First-principles data

| Crystal | Symmetry | Method | Remark | Formation energy from the elements [eV per atom] |
|---|---|---|---|---|
| Au5AgSb | P4/mmm | PBEsol | - | 0.03 |
| Fe3Pt2 | I4/mmm | PBEsol | - | -0.07 |
| Ti3Ni2Al | P4/mmm | r²SCAN+rVV10 | - | -0.37 |
| Mo2ZrTiSi4 | Pm | MS2 | doubtful: it includes the strain energy of another functional's geometry | -0.38 |